| crystal | space group | system | expt. | theory | remark | result |
|---|---|---|---|---|---|---|
| Mo4Al3 | I4/mmm | Fe substituting for Mo (next to 6 Al and 8 Mo), 1 in 20 | - | r2SCAN | - | substitution energy 1.1 eV |
| Sn4Pd3 | No. 166 | - | - | SevenNet-0 (machine-learned potential) | - | formation energy from the elements -0.5 eV/atom |
| TaMo3 | Fm-3m | (110) surface, 11.2 Å film | - | PBEsol | - | vacuum work function 4.6 eV |
| NiIr7 | No. 225 | - | - | r2SCAN | - | unit-cell parameter a 7.634 Å |
| AuBaSbTe3 | No. 11 | - | - | PBEsol | - | formation energy from the elements -0.6 eV/atom |
| NiIrCr | - | slab cut parallel to the (010) plane, about 8 Å thick (on the ordered crystal's own axes), with V for the outermost Cr | - | PBEsol | - | DOS within ~0.2 eV of EF 1.034 states/eV per atom |
| SiC | No. 38 | (010)-oriented surface, 6.3 Å film | SiC (hexagonal, P63mc): mean surface energy 3 J/m² | HISS | doubtful: it includes the strain energy of another functional's geometry | surface formation energy 3.0 J/m2 |
| ZnCu2GeS2Te2 | No. 42 | Si dopant on a Ge site (Si_Ge), 1 in 4 | - | SevenNet-0 (machine-learned potential) | - | substitution energy -0.3 eV |
| AlGa5P5As | No. 156 | Sn dopant on a P site (Sn_P) (site 1 of 5), 1 in 15 | - | PBEsol+D3 | - | calculated largest spacing between adjacent energy levels near the Fermi level 0.601 eV; calculated energy gap between occupied and unoccupied states 0.000 eV |
| MgSnO2 | Aem2 | neutral O interstitial, 32-atom cell | - | HSE06+D3(BJ) | - | calculated energy gap between occupied and unoccupied states 0.726 eV |
| Cd4S3Se | Pm | neutral Cd vacancy (site 2 of 4), 32-atom cell, from the pure elements | - | SevenNet-0 (machine-learned potential) | - | defect formation enthalpy ΔHf 3.2 eV |
| PdCs2S2 | No. 71 | (010)-oriented surface, 18.4 Å film | - | LDA | - | conduction band minimum below the vacuum level 3.2 eV |